YTaN2O in #26, (110) face, 9.0 Å thick film; HISS; ionisation energy: 5.35 eV
Mg-Sc-Rh-Ag compound Mg2Sc2RhAg3 in #139; r²SCAN; density ρ: 6.487 g/cm³; ⟨dNN⟩: 2.832 Å; lattice parameter a: 4.619 Å; unit-cell edge length c: 27.12 Å; average distance between Sc and its 14 nearest neighbours: 3.058 Å; average distance between Mg and its 14 nearest neighbours: 3.053 Å
La-Co-Al compound LaCoAl in #14; r2SCAN+rVV10; volume: 20.8 Å³ per atom
Pt-Cu compound Pt5Cu3 in #166, Pd_Pt defect (site 2 of 3), 5% Pd doping; LDA (VWN); density of states N(E) averaged over approximately EF ± 0.4 eV: 0.760 states/eV per atom
Co-Pt compound CoPt5 in #38; PBEsol+DMFT; largest paramagnetic-state d-shell local moment at long times: 1.753 μ_B; max. instantaneous d moment: 1.977 μ_B
CaPbTe2 in P4/mmm; GGA-PBEsol; elastic stiffness constant C44: 13.26 GPa; Poisson's ratio (Hill): 0.267; longitudinal sound speed in the polycrystalline material: 3.417 km s⁻¹; speed of sound (shear waves, polycrystal): 1.927 km s⁻¹; Debye temperature from elastic constants: 199.9 K
platinum nickel silicide PtNi2Si3 in #160, Al_Si defect (site 1 of 3), site fraction 1/12; GGA-PBEsol; ΔE_sub: -0.42 eV
Th2N2Se in P-3m1, (11-20) surface, 8.0 Å film; r2SCAN+SOC; ionisation energy: 4.04 eV
Cr-Rh compound CrRh5 in #65, (010) face, 22.4 Å thick film; r2SCAN+rVV10; density of states N(E) averaged over approximately EF ± 0.2 eV: 1.054 states/eV per atom; spin polarisation near the Fermi level: 25.53 %; largest atomic spin magnetic moment: 2.685 μ_B
K2Na2Ag2SbBi in #6; BEEF-vdW; directional harmonic mean hole mass ⟨1/mh*⟩⁻¹: 0.695 m_e; alloy formation enthalpy from the Amm2 parent compounds Na4Ag2SbBi and K4Ag2SbBi: 29.89 meV per atom
CdS in P42/mnm; GGA-PBEsol; incompressibility: 56 GPa; vs experimental value: CdS (wurtzite, P63mc): bulk modulus 62 GPa (298 K)
Sr2Pt4Al3Si in C222, neutral Si interstitial, 30-atom cell; GGA-PBEsol; density of states N(E) averaged over approximately EF ± 0.4 eV: 0.451 states/eV per atom
Y-In-Ga compound Y6In5Ga in #65, (100) face, 7.8 Å thick film; HSEsol; density of states N(E) averaged over approximately EF ± 0.2 eV: 0.840 states/eV per atom
Ru-Co compound Ru4Co, (0001)-oriented film, approx. thickness: 11 Å, orientation: {111} (parent cubic basis), substitution: Cu for outermost Ru; PBEsol+DMFT; largest paramagnetic-state d-shell local moment at long times: 0.590 μ_B; max. instantaneous d moment: 1.622 μ_B; quasiparticle mass enhancement factor m*/mb: 1.503
Ni4Br5Cl3 in P1; HSE (remark: doubtful: it includes the strain energy of another functional's geometry); alloy formation enthalpy from the P21/c parent compounds NiCl2 and NiBr2: 1.435 meV per atom
Ca2NiCuSn4 in Amm2, (010) surface, 8.7 Å film; GGA-PBEsol; density of states N(E) averaged over approximately EF ± 0.2 eV: 0.509 states/eV per atom
Hf4AuGeN2 in #187; DFT-LDA; density of states N(E) averaged over approximately EF ± 0.2 eV: 0.365 states/eV per atom
S in #154, Pb_S defect, site fraction 1/54; r2SCAN+rVV10; ΔE_sub: -0.40 eV
Fe-Pt-Pd compound FePtPd2 in #123, v_Pt^{×} defect, simulation box of 32 atoms; r²SCAN; density of states N(E) averaged over approximately EF ± 0.4 eV: 0.738 states/eV per atom; spin polarisation near the Fermi level: -41.89 %; net μ_spin per cell: 36.25 μ_B; largest atomic spin magnetic moment: 3.518 μ_B
Sc-Pt-Ag compound Sc4Pt3Ag in #166; r²SCAN; density of states N(E) averaged over approximately EF ± 0.4 eV: 0.629 states/eV per atom
ordered Hf1.25Zr0.75S in #8; r²SCAN; average distance between Hf and its 3 nearest neighbours: 2.629 Å; average distance between Zr and its 3 nearest neighbours: 2.643 Å
Pb5Sn2S5Se2 in Cm, neutral Se-on-S antisite (site 2 of 5), 42-atom cell, from the pure elements; r²SCAN; E_form: 0.07 eV
magnesium nickel silicide MgNiSi in #62, (010) face, 9.9 Å thick film; r²SCAN; calculated energy gap: 0.00 eV
titanium sulfide TiS2, two-dimensional (2D) nanosheet; MS2; density of states N(E) averaged over approximately EF ± 0.4 eV: 0.121 states/eV per atom